DFT results

Task: estimate the DD-PBE0 on HSE06 geometries result for a complex of a substitutional Hf impurity at the La site and a vacant La site in hexagonal La$_2$O$_3$ (charge -1, spin 1/2, about C1 symmetry, nucleus: La with 7 O at 2.36 to 2.86 Å, 2.86 Å from the atom with the most spin) (remark: this charge is never the stable one; not fully relaxed).
Answer: spin density integrated over the atom's Voronoi cell -0.009 electrons

Q: What does DFT-r2SCAN give for a complex of a substitutional Ta impurity at the Hf site and a substitutional Y impurity at the Hf site in baddeleyite-type HfO$_2$ (charge 0, atom: O with 1 Ta at 1.91 Å, 1 Hf at 2.16 Å and 1 Y at 2.22 Å, 1.9 Å from the defect)?
A: The ground-state Bader charge of O is -1.24 e and the Δq$_{Bader}$(O) relative to the pristine bulk is 0.05 e.

Task: estimate the PW6B95-D3(BJ)//ωB97X-D3(BJ) result for gaseous RhHCl3F (remark: the singlet is spin-contaminated, so the true gap may be twice this; a species has a lower, rearranged form).
Answer: singlet–triplet gap (E$_S$ − E$_T$) 6.1 kJ/mol

Q: What does DFT-HSE06 give for a complex of a substitutional Ag impurity at the Zn site and a substitutional N impurity at the O site in B4 ZnO (charge +2, spin 1, about Cs symmetry, nucleus: O with 3 Zn at 1.92 to 1.94 Å and 1 Ag at 2.25 Å, 3.24 Å from the atom with the most spin, mean of 2 alike)?
A: The isotropic part of the ¹⁷O hyperfine tensor is -6.52 MHz, the anisotropic ¹⁷O hyperfine coupling constant b (A∥ = a + 2b) is -2.84 MHz, the ¹⁷O C$_Q$ is 2.21 MHz, the η$_{EFG}$ is 0.48, the spin density integrated over the atom's Voronoi cell is 0.031 electrons and the s-orbital spin population in the atom's PAW sphere is 0.002 electrons.

Task: estimate the HISS result for interstitial O near the interface of amorphous Al2O3 on amorphous In3GaZn2O8 (2.4 Å into the amorphous In3GaZn2O8 from interface 1, bonded to 2 Ga + 1 O at charge +2, bonded to 2 Ga + 1 Zn at charge -2) (remark: one site in one model; the defect moves or rebonds away from this site; not converged with the cell's size; the same calculation in HSE06 missed its lab check).
Answer: defect effective U parameter centered on charge state +1 0.90 eV

Q: What does ωB97M-V/C-PCM//B3LYP-D4 with no outer waters and a literature proton hydration energy give for the acid ionization of [Ti(C$_2$O$_4$)$_2$(H$_2$O)$_3$] to [Ti(C$_2$O$_4$)$_2$(OH)(H$_2$O)]⁻ and H⁺ with loss of H$_2$O in aqueous solution (ligand, in any protonation state: oxalate) (remark: the same calculation in ωB97M-V/SMD missed its lab check)?
A: The acid dissociation exponent at 25 °C is -14.1.

Task: estimate the RPBE ΔSCF on r2SCAN+rVV10 geometries result for a surface Pd atom (bonded to H and 9 Pd; level with the adsorbate-free surface's top heavy atom; one of 3 alike) beside reacted HBr (split into Br (on Pd) and H (on Pd)) on clean Pd(111) (adsorbate coverage of 0.95 per nm²) (remark: other products may be lower).
Answer: binding energy of the Pd 3d5/2 photoemission line (zero at the Fermi level, calibrated using one measured line) 335.04 eV and ΔBE(Pd 3d5/2) vs. the substrate peak -0.05 eV

Q: What does DFT-r2SCAN give for Ni migration by the vacancy mechanism in NbSi2 (P6222) (on Si's site, paired with a vacancy of Si) (remark: this method missed its lab check)?
A: The activation energy for diffusion with a frozen-in vacancy concentration is 0.73 eV.

Q: What does r2SCAN+rVV10 give for an O vacancy near the interface of amorphous Hf0.5Zr0.5O2 on amorphous SiO2 (1.9 Å into the amorphous SiO2 from interface 1, total charge 0, reaction: Si-Si + H2 → Si-H + H-Si) (remark: one path at one site in one model; may include a change elsewhere in the stack; not checked against measurements)?
A: The activation barrier in the forward direction is 2.71 eV, the backward barrier is 2.05 eV and the energy of reaction (final minus initial state) is 0.65 eV.

Q: What does r2SCAN+rVV10//rev-vdW-DF2 give for CH$_3$CHOH adsorbed on the Mo(110) surface precovered with 1.7 × 10^14 C$_6$H$_6$/cm² (surface cell area 1.75 nm²) (remark: the same calculation in rev-vdW-DF2 missed its lab check on clean surfaces)?
A: The formation energy w.r.t. CH$_4$(g) + H$_2$O(g) + H$_2$(g) is 1.32 eV.

Q: What does r2SCAN on r2SCAN+rVV10 geometries give for reacted hexafluorobutadiene (split into 2 × F (on Al) and C4F4 (on Al)) on clean Al(111) (adsorbate coverage of 0.91 per nm²) (remark: other products may be lower)?
A: The Φ_(surface+adsorbate) is 5.73 eV.

Task: estimate the transition-state theory on HSE06-D3(BJ)//r2SCAN+rVV10 with a ωB97M-V cluster correction result for the etch step (*Ge)2(*SiH)Ge• + HCl(g) → (*Ge)2(*SiH)GeCl + H(g) (the dangling bond taking Cl from HCl) on H-terminated Si$_{0.5}$Ge$_{0.5}$(100)-(2×1) with one H per dimer atom (1.22 nm² surface cell) (remark: r2SCAN+rVV10 missed its lab check on barriers; one random arrangement of the alloy; semilocal DFT tends to lower or remove radicals' barriers).
Answer: log10 of the reaction rate per free site in s⁻¹ from the gas phase at 1 Torr and 25 °C -12.6, log10 of the reaction rate per free site in s⁻¹ from the gas phase at 1 Torr and 250 °C -5.3, log10 of the reaction rate per free site in s⁻¹ from the gas phase at 1 Torr and 600 °C -1.2, log10 of the forward rate constant (s⁻¹) at 25 °C, starting from the adsorbed reactant -6.3 and log10 of the forward rate constant (s⁻¹) at 250 °C, starting from the adsorbed reactant 2.2

Q: What does HISS give for a complex of a substitutional Mg impurity at the Si site and a C self-interstitial in 4H-SiC (Si_k site, net magnetic moment 1 μB when the charge is -1 and 0 μB when it is -2)?
A: The ΔQ (-1/-2) is 0.88 amu^½ Å and the ΔR$_{max}$ between charge states -1 and -2 is 0.08 Å.

Q: What does LAK on r2SCAN geometries give for an O atom (bonded to 3 In; 3.24 Å from the defect) at an O vacancy holding two H (charge +2; as one H on metal and a hydroxyl; the missing O was bonded to 2 In and 1 Ga; nearest metals In at 2.0 Å, In at 2.1 Å, Ga at 2.8 Å, Ga at 3.0 Å and Ga at 3.4 Å) in amorphous 3:2:1 indium-gallium-zinc oxide (remark: such values missed their lab check; a learned potential made the glass)?
A: The ¹⁷O QCC (C_Q) is 3.46 MHz.

Q: What does r2SCAN+rVV10 give for the ligand transfer F* + B(OCH3)3 → OCH3* + BF(OCH3)2, which hands OCH3 to a top Si atom (originally bonded to 3 O and 1 F) on low-cristobalite SiO$_2$(101) with 4.9 F per nm² (1.63 nm² surface cell)?
A: The ZPE correction to the activation energy from the adsorbed state is 0.00 eV, the zero-point vibrational energy correction to the TS energy, with separated reactants as the zero of energy is 0.00 eV, the ZPE correction to the adsorption energy before reaction is 0 eV and the ΔZPE of reaction (separated reactants → separated products) is -0.01 eV.

Q: What does HSE06 on r2SCAN geometries give for a Zn atom (bonded to 4 O; 2.74 Å from the defect) at an O vacancy with one H 2.9 Å away (charge -1; as H on metal; the missing O was bonded to 3 Ga; the metals nearest to the vacant site are Ga at 1.5 Å, Ga at 1.6 Å, Ga at 2.1 Å, Ga at 3.1 Å and Ga at 3.5 Å) in non-crystalline Ga-Zn oxide of metal composition Ga:Zn = 5:1 (remark: such values missed their lab check; a learned potential made the glass; metals trap two of the electrons)?
A: The QCC C_Q for Zn-67 is 21.3 MHz.